DFT results

initially bare Ge(100), with buckled dimers (p(2×2)), after adsorbing 1.6 S per nm², reaction S(g) → S(surface), 1.28 nm² cell by HSE06//r2SCAN+rVV10 (remark: r2SCAN+rVV10 missed its lab check on metals; a rebuilt layer, which a real surface needn't reach) => average reaction energy from zero to this coverage -3.94 eV
monoclinic gallium oxide, vacancy–Hf defect pair (V_Ga–Hf_Ga), Ga sites with 4 O ligands, mean bond length 1.84 Å, and 4 O ligands, mean bond length 1.84 Å, net spin moment 2 μB when the charge is 0 and 1 μB when it is -1 by HISS (remark: it has rearranged away from the named sites; one charge is never the lowest (negative U)) => ΔQ (0/-1) 2.83 amu^½ Å, largest shift in atomic position between the relaxed 0 and -1 charge states 0.22 Å
TiN(100) (clean surface), surface Ti atom (bonded to 5 N, and to Cl of the adsorbate; level with the adsorbate-free surface's top heavy atom; one of 5 alike) beside reacted WCl6 (split into Cl4W (on N and Ti) and 2 × Cl (on Ti)), adsorbed at a surface density of 0.86 × 10¹⁴ per cm² by r2SCAN on r2SCAN+rVV10 geometries (remark: other products may be lower) => Bader charge on Ti in the ground state 1.86 e, q_Bader(Ti) with the core hole (hole charge included) 1.48 e, range of initial-state Ti 2p3/2 core-level shifts among like atoms (max − min) 0.49 eV
clean Si(100)-p(2×2) with buckled dimers, one impact of a neutral 25 eV Br atom, incidence: normal, impact parameters: 1.79 Å (first-layer Si) and 0.84 Å (Si, 1.4 Å deep), slab temperature: 0 K, depth origin: topmost host atom, positive downward by r2SCAN molecular dynamics (remark: one trajectory, not a mean) => potential energy change ΔV at 41.1 fs along the trajectory 1.83 eV, potential energy change ΔV at 50.6 fs along the trajectory 3.36 eV, potential energy change ΔV at 166.2 fs along the trajectory 18.05 eV, potential energy change ΔV at 361.2 fs along the trajectory 11.00 eV, potential energy change ΔV at 511.2 fs along the trajectory 9.12 eV, potential energy change ΔV at 694.2 fs along the trajectory 5.70 eV
Co(0001) surface, no adsorbates or surface termination groups, reaction H2O → OH* + H* (dissociative adsorption), A = 0.84 nm² per surface cell by RPBE//r2SCAN+rVV10 (remark: not checked against measurements) => adsorption energy before reaction (negative if bound) -0.04 eV, E(product) − E(separated reactants) -0.28 eV
zincite (zinc oxide), Na–F defect pair (Na_Zn–F_O), charge 0, Cs symmetry, local vibrational mode: the highest of 2, shared by the defect's F and Na, in a phonon gap by r2SCAN (remark: its lab check passed, but had no case like this) => wave number within the harmonic approximation 323 cm⁻¹
bare Ru(0001), ordered monolayer of the phosphonic acid C12H27O3P (R-PO(OH)2 → RPO3H* + ½ H2, R = dodecyl), 3.97 molecules per nm², 1 per cell by rev-vdW-DF2 (remark: not checked against measurements) => reaction energy per molecule relative to the uncoated surface and gas-phase molecules (negative = favorable) -2.97 eV, ΔE_rxn per unit area (vs uncoated surface + gas, negative if exothermic) -11.8 eV/nm², work function of the surface without the monolayer 5.34 eV
RhCp(CO)2 + PH3 → Rh(PH2)(CO)2 + CpH (gas phase) by transition-state theory with Eckart tunneling on PBE0-D3(BJ)//ωB97X-D3(BJ) (remark: the same calculation in ωB97M-V missed its lab check on rates) => log10 k_HPL at 100 °C (k in cm³/molecule/s) -26.3, log10 k_HPL at 200 °C (k in cm³/molecule/s) -22.6, log10 k_HPL at 300 °C (k in cm³/molecule/s) -20.8, log10 k_HPL at 400 °C (k in cm³/molecule/s) -19.7
rutile TiO2 [P42/mnm], Tc on Ti's site, net spin 0 μB at charge +3 and 1 μB at charge +2 by HSE06 (remark: depends on the cell's size; such values missed their lab check) => emission linewidth at 0 K for electron capture by the +3 charge state 0.57 eV
LiAl [Fd-3m], rearranged defect that replaces one Al with C by r2SCAN (remark: may depend on the cell's size) => displacement of the C atom from the nearest ideal Li lattice site 1.57 Å
molybdenum mononitride [Pnma, #62], S at an interstitial site, alternative low-energy site, S kicks out a host N atom and occupies its site, coordinated by 6 Mo and 6 N, 0.06 Å from the nearest ideal N position, with host N displaced off-lattice by RPBE on rescaled r2SCAN geometries (remark: not checked against measurements; the small cell strains the interstitial, raising its energy) => ΔE without ZPE vs. the lowest-energy r2SCAN site (S next to 6 Mo and 7 N, host N off-lattice) 0.21 eV
rutile germanium dioxide, N substituting for O, net spin moment: 0 μB for charge +3, 1 μB for charge +2 by HSE06 (remark: it has rearranged away from the named sites; one charge is never the lowest (negative U); the same atoms are lower as another defect; a lower electronic state was found; from an extrapolated curve; such values missed their lab check) => E_rel (q = +2, from the q = +3 geometry) 5.06 eV
cubic diamond (carbon), substitutional Li impurity, charge +1, spin 1, about C3v symmetry, nucleus: C with 4 C at 1.47 to 1.55 Å, 1.47 Å from the atom with the most spin, mean of 6 alike by PBEsol on HSE06 geometries (remark: may be spin-contaminated) => ¹³C Fermi contact term a -5.42 MHz, dipolar ¹³C hyperfine coupling constant T (A∥ = a_iso + 2T) 1.29 MHz, N↑ − N↓ in the atom's Voronoi cell 0.015 electrons
OsAl [Pm-3m], K migration by the vacancy mechanism, on Os's site, paired with a vacancy of Os, rich limits set by the pure elements or spontaneous vacancies, ignoring other compounds by RPBE on r2SCAN geometries (remark: the same calculation in r2SCAN missed its lab check; an upper bound; diffusion in real samples may be far faster) => Os-rich activation energy for diffusion via equilibrium vacancies 3.53 eV, Al-rich activation energy for diffusion via equilibrium vacancies 2.80 eV
α-alumina, Nb substituting for Al, net spin moment: 1 μB for charge +1, 2 μB for charge 0 by HSE06 (remark: such values missed their lab check) => emission linewidth at 0 K for electron capture by the +1 charge state 0.75 eV, emission linewidth at 0 K for hole capture by the 0 charge state 0.71 eV
amorphous form of In2O3, O atom (neighbours In at 2.09 Å (which has 4 O), In at 2.22 Å (6 O), In at 2.24 Å (6 O), In at 2.45 Å (6 O)), defect-free quenched configuration #7, spectral broadening 1 eV, measured ZnO peak used as the energy calibration standard by LAK with a full core hole on r2SCAN geometries (remark: such values missed their lab check; a learned potential made the glass) => oxygen K-edge photoabsorption onset (defined by σ reaching 0.25 Mb) 531.27 eV, centre of gravity of the oxygen K-edge X-ray absorption spectrum over 528–548 eV 537.88 eV, O K-edge NEXAFS peak position (1st of 2) 533.7 eV, energy of the 2nd of 2 peaks in the O K-edge XANES 538.5 eV
rearranged bare m-HfO2 (001), one impact of a neutral 25 eV Ar atom, normal incidence, b = 1.65 Å and 1.17 Å to O atoms at 0.1 Å and 1.7 Å below the top respectively, T_s = 0 K, taken at maximum projectile force by RPBE on r2SCAN geometries (remark: not checked against measurements; one trajectory, not a mean) => potential energy change ΔE_pot from the resting slab and far-off projectile 8.45 eV
tantalum hemicarbide [P-3m1, #164], vacancy-mediated migration of Cr, substitutional on the Ta site, paired with V_Ta by optB86b-vdW on r2SCAN geometries => magnetic moment of Cr in the lowest-energy state 1.47 μ_B
wurtzite beryllium oxide [P63mc, #186], vacancy–Na defect pair (V_Be–Na_Be), in the energetically most favorable arrangement on its migration route by r2SCAN (remark: the pair may not be bound; not checked against measurements) => relaxation volume in charge state -3 with the Fermi level at the valence band maximum 19.2 Å^3, Ω_rel for q = -3 with E_F at the conduction-band minimum -4.5 Å^3
amorphous oxide of In and Zn in the atomic ratio 1:2, O atom (bonded to 4 In at 2.22 to 2.47 Å), defect-free, melt-quenched sample 7 by HSE06 on r2SCAN geometries (remark: such values missed their lab check; a learned potential made the glass) => ¹⁷O C_Q -1.96 MHz
Si-CH3-terminated α-cristobalite SiO2(101) at 4.9 groups nm⁻², etch step (*O)3Si(CH3) + HF(g) + NH3(g) → (*O)2SiF(CH3) + *OH + NH3(g) (HF breaking the Si-O back bond, with NH3 as the proton's relay), simulation cell of 1.63 nm² by HSE06-D3(BJ)//r2SCAN+rVV10 (remark: r2SCAN+rVV10 missed its lab check on barriers; the saddle may be that of another motion) => E(TS) − E(adsorbed reactants) 1.27 eV, transition-state energy relative to the separated reactants 0.30 eV, reverse activation energy relative to the adsorbed products 0.35 eV, overall activation energy (maximum energy rise from any state to any later state, desorption included) 1.27 eV
monoclinic zirconia, Ge–Al defect pair (Ge_Zr–Al_Zr), q = -1 by r2SCAN => net Bader charge of one oxygen atom located 2.9 Å from the centre of the defect -1.38 e, net Bader charge of one zirconium atom located 3.0 Å from the centre of the defect 2.67 e, net Bader charge of one oxygen atom located 3.0 Å from the centre of the defect -1.42 e, net Bader charge of one oxygen atom located 3.4 Å from the centre of the defect -1.30 e, O Bader charge averaged over 2 atoms of the type with the lower signed value among 2 types 3.8 Å from the defect center -1.42 e, q_Bader(O) for one atom 3.8 Å from the defect center (higher of 2 distinct values at this distance) -1.33 e
thallium at the Σ5 (310)[001] symmetric tilt grain boundary in fcc gold, Au substitutional site, 1.4 Å off the boundary plane, 1 solute/0.54 nm² by r2SCAN (remark: this method missed its lab check) => segregation energy from substitutional solution in bulk gold (negative when the solute is bound) -0.76 eV
zincblende GeSi [F-43m, #216], Cr at an interstitial site, ordered configuration, +1 charge state, 5 unpaired spins, carrier scattering excluded, defect density 1e20 cm⁻³ by r2SCAN + T-matrix and Boltzmann transport (remark: this method missed its lab check on dopants that give free carriers; leaves out scattering by the defect's spin or reorientation; the real, disordered material conducts heat much less well) => phonon thermal conductivity at 300 K with mean free paths limited to 20 nm by boundary scattering 8.24 W/mK, phonon thermal conductivity at 300 K with mean free paths limited to 100 nm by boundary scattering 17.7 W/mK, phonon thermal conductivity at 300 K with mean free paths limited to 1000 nm by boundary scattering 33.8 W/mK